Simulation summary

When the fourth transition state in the aqueous cleavage of the Ge-O bond of Ge(OH)-OGeOH (a cluster model of GeO) by acid hydrolysis with H3O⁺ (3 further explicit waters, etchant at 1 mol/L, associative path; at this point: Ge-O breaks) is calculated with B3LYP-D4/C-PCM, the Ge-O distance (bond to the leaving group) is 2.688 Å and the magnitude of the imaginary frequency is 54 cm-1.
We ran B3LYP-D4/C-PCM on the second intermediate in the aqueous cleavage of the Ge-O bond of Ge(OH)3-OSiH3 (a cluster model of SiGe's oxide) by acid hydrolysis with H3O⁺ (1 further explicit water, etchant at 1 mol/L, associative path; at this point: adduct) and found that its Ge-O distance (bond to the leaving group) is 1.950 Å.
When the first intermediate in the aqueous cleavage of the Ge-O bond of Ge(OH)3-OSiH3 (a cluster model of SiGe's oxide) by oxalic acid (3 further explicit waters, etchant at 1 mol/L, associative path; at this point: adduct) is calculated with B3LYP-D4/C-PCM, the Ge-O distance (bond to the leaving group) is 1.818 Å.
When the first transition state in the aqueous cleavage of the Ge-O bond of Ge(GeH3)(OH)2-OGeH3 (a cluster model of germanium's native oxide) by HF2⁻ (3 further explicit waters, etchant at 1 mol/L, associative path; at this point: Ge-F forms) is calculated with B3LYP-D4/C-PCM, the Ge-O distance (bond to the leaving group) is 1.839 Å, the magnitude of the imaginary frequency is 57 cm-1, the Ge-F distance (forming bond) is 2.556 Å and the angle between the forming bond and the bond to the leaving group is 170 degrees.
When the intermediate in the aqueous cleavage of the Ge-Si bond of GeF3-SiH3 (a cluster model of SiGe) by water (3 further explicit waters, in pure water, associative path; at this point: adduct) is calculated with B3LYP-D4/C-PCM, the Ge-O distance (new bond) is 1.826 Å and the angle between the new bond and the bond to the leaving group is 129 degrees.
When the fifth transition state in the aqueous cleavage of the Ge-O bond of Ge(OH)3-OGe(OH)3 (a cluster model of GeO2) by oxalic acid (3 further explicit waters, etchant at 1 mol/L, associative path; at this point: 2 H transfers) is calculated with B3LYP-D4/C-PCM, the Ge-O distance (bond to the leaving group) is 2.092 Å and the magnitude of the imaginary frequency is 485 cm-1.
When the fourth transition state in the aqueous cleavage of the Ge-O bond of Ge(OH)F2-OSiH3 (a cluster model of SiGe's oxide) by H2O2 (keeping its O-O bond) (3 further explicit waters, etchant at 1 mol/L, associative path; at this point: H transfer) is calculated with B3LYP-D4/C-PCM, the Ge-O distance (bond to the leaving group) is 1.931 Å and the magnitude of the imaginary frequency is 538 cm-1.
When the first transition state in the aqueous cleavage of the Ge-O bond of Ge(OH)F2-OSiH3 (a cluster model of SiGe's oxide) by OH⁻ (3 further explicit waters, etchant at 1 mol/L, associative path; at this point: Ge-O forms) is calculated with B3LYP-D4/C-PCM, the Ge-O distance (bond to the leaving group) is 1.766 Å, the magnitude of the imaginary frequency is 43 cm-1, the Ge-O distance (forming bond) is 2.688 Å and the angle between the forming bond and the bond to the leaving group is 79 degrees.
When the second transition state in the aqueous cleavage of the Ge-O bond of Ge(OH)3-OGe(OH)3 (a cluster model of GeO2) by acid hydrolysis with H3O⁺ (2 further explicit waters, etchant at 1 mol/L, associative path; at this point: H transfer) is calculated with B3LYP-D4/C-PCM, the Ge-O distance (bond to the leaving group) is 1.925 Å and the magnitude of the imaginary frequency is 563 cm-1.
When the first intermediate in the aqueous cleavage of the Ge-O bond of Ge(OH)3-OSiH3 (a cluster model of SiGe's oxide) by H3PO4 (1 further explicit water, etchant at 1 mol/L, associative path; at this point: adduct) is calculated with B3LYP-D4/C-PCM, the Ge-O distance (bond to the leaving group) is 1.830 Å.